DFT results

compound	space group	observed	method	bulk modulus [GPa]
rocksalt tin monosulfide	Fm-3m	SnS (gamma): bulk modulus 86 GPa	CHGNet 0.3.0 (machine-learned potential)	40